Simulation summary

When the (010) face of La<sub>2</sub>AlSi (space group Amm2) (4.5 Å thick layer) is calculated with r²SCAN+SOC, the surface energy σ is 1.11 J m⁻².
When the (001) face of rock-salt indium monoselenide (8.7 Å thick layer) is calculated with r²SCAN+SOC, the surface energy σ is 0.26 J m⁻².
We ran r2SCAN on the (100) face of Mg<sub>3</sub>Ge<sub>2</sub> (space group P4<sub>3</sub>2<sub>1</sub>2) (8.0 Å thick layer) (remark: doubtful: it includes the strain energy of another functional's geometry) and found that its surface energy σ is 0.63 J m⁻².
We ran HSE06 on the (010) face of TlFeBr<sub>3</sub> (space group Pnma) (5.7 Å thick layer) (remark: doubtful: it includes the strain energy of another functional's geometry) and found that its surface energy σ is 0.20 J m⁻².
We ran PBEsol on the (100) face of CrRh<sub>2</sub>Co (space group I4/mmm) (5.6 Å thick layer) (remark: doubtful) and found that its surface energy σ is 2.97 J m⁻².
We ran MS0 on the (001) face of CsAlTe<sub>2</sub> (space group C2/c) (11.9 Å thick layer) (remark: doubtful: it includes the strain energy of another functional's geometry) and found that its surface energy σ is 0.32 J m⁻².
When the (11-20) face of ScTaN<sub>2</sub> (space group P6<sub>3</sub>/mmc) (4.6 Å thick layer) is calculated with PBEsol, the surface energy σ is 3.10 J m⁻².
When the (11-20) face of Zr<sub>2</sub>Mo<sub>2</sub>C<sub>3</sub> (space group R3m) (4.7 Å thick layer) is calculated with r²SCAN+SOC (remark: doubtful: it includes the strain energy of another functional's geometry), the surface energy σ is 2.51 J m⁻².
We ran optB88-vdW on the (110) face of Zr<sub>5</sub>TiZn<sub>4</sub> (space group P4/mmm) (9.2 Å thick layer) (remark: doubtful: it includes the strain energy of another functional's geometry) and found that its surface energy σ is 1.73 J m⁻².
We ran HSE06 on the (100) face of TiAgAl<sub>2</sub> (space group I-4m2) (9.7 Å thick layer) (remark: doubtful: it includes the strain energy of another functional's geometry) and found that its surface energy σ is 1.68 J m⁻².
We ran MACE-MPA-0 (machine-learned potential) on the (110) face of TaCoCuAl (space group P4mm) (6.0 Å thick layer) and found that its surface energy σ is 1.81 J m⁻².
We ran r²SCAN+D3(BJ) on the (110) face of CaNbRh<sub>2</sub> (space group P4/mmm) (6.7 Å thick layer) and found that its surface energy σ is 1.73 J m⁻².
When the (100) surface of YRh2Sn (space group I4/mmm) (11.1 Å film) is calculated with r2SCAN, the surface energy σ is 1.22 J m⁻².
We ran PBEsol on the (001) face of Sc<sub>6</sub>Ru<sub>5</sub>Ge (space group Immm) (20.2 Å thick layer) and found that its surface energy σ is 2.23 J m⁻².
We ran r2SCAN on the (11-20) face of La<sub>2</sub>AsSb (space group P6<sub>3</sub>/mmc) (11.0 Å thick layer) and found that its surface energy σ is 0.97 J m⁻².
When the (110) face of MgAg<sub>8</sub>Sn<sub>2</sub> (space group C2/m) (11.8 Å thick layer) is calculated with PBEsol, the surface energy σ is 1.06 J m⁻².